Cu3GeSe4 (space group I-42m) by r2SCAN+rVV10 -> density 5.79 g/cc, energy above the convex hull of competing phases -14 meV/atom, cohesive energy 3.71 eV per atom, D(E_F) 0.50 per eV per atom
GaAl3O6 (space group R-3), interstitial He by r2SCAN -> binding energy of a single interstitial He atom -2.04 eV, ΔV on adding one He atom 3.1 Å3, change in total magnetic moment of the cell on adding one He atom 0.00 μB